Computed values

crystal; space group; method; result
WMo3Fe8; R3m; r²SCAN; calculated Eg (with SOC) 0.00 eV
CrHfTiO₆; P4₂nm; r2SCAN+U; "2p orbital population per O atom (occupied states) 4.9; centroid of the occupied O 2p PDOS (E_VBM = 0) -2.97 eV"
BaCuPaS₄; P2₁/m; HSE06; calculated bandgap energy 1.5 eV
SnBi₃; Pmmn; r2SCAN+rVV10; mean atomic volume 33 Å³ per atom